Simulation summary

formula	symmetry	functional	remark	formation energy per atom [eV per atom]
RuCo3Rh	R3m	DFT (r2SCAN)	doubtful: it includes the strain energy of another functional's geometry	0.12
Zr6AuSn	Pm-3	r²SCAN+rVV10	-	-0.43